Within hybrid DFT (HSE06), C on Al's site next to Zn on Al's site in alpha-Al2O3 [R-3c] (charge +3, spin 3/2, about C3 symmetry, nucleus: Al with 6 O at 1.81 to 2.03 Å, 1.93 Å from the atom with the most spin, mean of 3 alike) (remark: a state with opposed spins is lower; the ground state is unsure; the isotropic part lacks core polarization) is found to have an aluminum-27 A-tensor principal value closest to zero of -6.88 MHz, an intermediate-magnitude principal value of the ²⁷Al hyperfine tensor of -7.98 MHz and a principal ²⁷Al hyperfine coupling of largest magnitude of -8.20 MHz. The Be–Zr complex (Be_Al–Zr_Al) in w-AlN (charge +1, spin 1/2, about C1 symmetry, nucleus: Al with 4 N at 1.87 to 1.89 Å, 1.88 Å from the atom with the most spin) was studied in hybrid DFT (HSE06) (remark: the isotropic part lacks core polarization), where its aluminum-27 A-tensor principal value closest to zero equals -25.6 MHz, its intermediate-magnitude principal value of the ²⁷Al hyperfine tensor equals -28.7 MHz and its principal ²⁷Al hyperfine coupling of largest magnitude equals -29.4 MHz. Within hybrid DFT (HSE06), Al substituting for Ge in α-quartz GeO2 (charge +1, spin 1, about C2 symmetry, nucleus: Al with 4 O at 1.68 to 1.84 Å, part of the defect, 1.84 Å from the atom with the most spin) (remark: the isotropic part lacks core polarization) is found to have an aluminum-27 A-tensor principal value closest to zero of -23.7 MHz, an intermediate-magnitude principal value of the ²⁷Al hyperfine tensor of -24.3 MHz and a principal ²⁷Al hyperfine coupling of largest magnitude of -26.4 MHz. The Al–F complex (Al_Hf–F_O) in ZrHfO4 [No. 7] (polar orthorhombic phase, Hf and Zr in alternate (001) planes, charge +1, spin 1/2, on the O site with 2 Hf and 1 Zr at a mean 2.11 Å, about C1 symmetry, nucleus: Al with 5 O at 1.84 to 1.96 Å, part of the defect, 1.96 Å from the atom with the most spin) was studied in hybrid DFT (HSE06) (remark: a lower, rearranged state exists; the isotropic part lacks core polarization), where its aluminum-27 A-tensor principal value closest to zero equals -22.5 MHz, its intermediate-magnitude principal value of the ²⁷Al hyperfine tensor equals -25.2 MHz and its principal ²⁷Al hyperfine coupling of largest magnitude equals -25.4 MHz.